{"compound": "Be_i in CDO (SiCOH), CH3/Si = 2/3", "system": "defect charge +1, energetically preferred site of each cell, arithmetic mean over cells", "method": "r²SCAN", "remark": "this method missed its lab check; the glass is a bond-switching model", "distance from Be to its nearest atom [Å]": 1.46}
{"compound": "InP", "space_group": "F-43m, cubic", "system": "Be interstitial at the P-core 90° Shockley partial dislocation, Burgers vector 1/6⟨112⟩, line along ⟨110⟩, glide plane (111), core structure: glide set, with the double-period reconstruction, one defect per 16.7 Å of line", "method": "r²SCAN", "distance from Be to its nearest atom (at the core, charge 0) [Å]": 1.96, "Löwdin charge of Be (at the core, charge 0) [e]": 1.36, "distance of its best site from the core's centre (charge 0) [Å]": 1.7, "excess Voronoi volume of its best site in the clean core (charge 0) [%]": -0.3}